Computed values

We ran mBEEF on monoclinic Sn2LiI5 (C2) (under uniaxial strain of +1% in the [100] direction) and found that its volume is 42.3 Å³ per atom.

We ran r2SCAN meta-GGA on orthorhombic ZrTi3 (Cmmm) (same cell size and shape as Sc3Zr) (remark: doubtful) and found that its density of states within about 0.2 eV of the Fermi level is 1.431 states/eV per atom, its mean Fermi velocity is 2.414 10⁵ m/s, its spin polarisation near the Fermi level is 20.64 %, its largest spin moment on one atom is 1.470 μB, its Drude plasma energy (mean over directions) is 3.373 eV and its resistivity times mean free path, ρλ (mean over directions) is 12.75 10⁻¹⁶ Ω m².